First-principles data

Formula & Space group & Theory & Remark & Formation enthalpy [eV/atom] \\
\hline
ordered ZrS$_{1.4}$Se$_{0.6}$ & P3m1, No. 156 & r2SCAN+D3(BJ) & doubtful: it includes the strain energy of another functional's geometry & -1.78 \\
Pt$_2$Ga$_3$ & P-3m1, No. 164 & SevenNet-0 (machine-learned potential) & - & -0.61 \\
Li$_2$PdIn & F-43m, No. 216 & GGA-PBE & - & -0.49 \\
ScBN$_2$ & P-3m1, No. 164 & rev-vdW-DF2 & - & -0.24 \\
GaAl$_6$P$_7$ & R3m, No. 160 & MACE-MPA-0 (machine-learned potential) & - & -0.60 \\
Ca$_4$VO$_6$ & R-3c, No. 167 & PBE+U & - & -3.12 \\
ZnSnO3 & C2/m & PBE+D3(BJ) & doubtful: it includes the strain energy of another functional's geometry & -1.55 \\
In$_2$Ga$_2$AsBi$_3$ & R3m, No. 160 & MACE-MPA-0+D3(BJ) (machine-learned potential) & - & 0.03 \\
La$_3$Ti$_2$N$_3$O$_4$ & I-4m2, No. 119 & DFT-LDA & - & -2.85 \\
C14 ScMn$_2$ & P6$_3$/mmc, No. 194 & GGA-PBEsol & - & -0.18 \\
BaB$_3$C$_5$ & Amm2, No. 38 & SevenNet-l3i5 (machine-learned potential) & - & -0.03 \\
Cd$_4$SbB$_3$O$_{10}$ & Cm, No. 8 & GGA-PBE & - & -1.65 \\